Calculations on orthorhombic Al3AsInP2Sb [Amm2] (at 3 GPa) with HISS+SOC yield an average volume per atom of 23.2 Å3/atom.
With DFT-r2SCAN, we obtain for InAlSe2 [C2/m] a lowest zone-center optical phonon frequency (negative if imaginary) of 28.78 cm⁻¹.
With DFT-PBEsol, we obtain for NbNiCo4 [F-43m] an elastic stiffness constant C44 of 100.0 GPa, a largest atomic spin magnetic moment of 0.962 μB, a polycrystalline Poisson's ratio ν (Hill average) of 0.318, an aggregate compressional wave velocity VP of 6.229 km s⁻¹, a polycrystalline transverse sound velocity of 3.219 km s⁻¹ and a Debye temperature from elastic wave velocities of 476.0 K.
Calculations on tetragonal F2Mn2OS2Sr2 [I4/mmm] with DFT-HSE06 yield a theoretical lowest direct bandgap of 3.236 eV and a largest atomic spin magnetic moment of 4.219 μB.
With r2SCAN+D3(BJ), we obtain for Sn2TiSe4S2 [C2/m] a mean Sn-site bond distance (CN = 6) of 2.652 Å.
Calculations on orthorhombic CaS2SeTeZn3 [Pmm2] with HLE16 yield a mean high-frequency relative permittivity of 4.617 and a mean long-wavelength refractive index of 2.149.
With optB86b-vdW, we obtain for monoclinic As3BiHg2Sn2 [C2] (remark: doubtful: it includes the strain energy of another functional's geometry) a ΔHf of 0.08 eV/atom.
In experiments on In0.5Al0.5N (alloy, wurtzite, P63mc), the optical gap is 2.56 eV (film, sputtered on sapphire, degenerate n-type 10^20-10^21 cm-3, Burstein-Moss shifted). With DFT-HSE06, we obtain for trigonal ordered In0.5Al0.5N [P3m1] (-0.75% uniaxial strain along [0001]) a theoretical E_gap of 1.80 eV.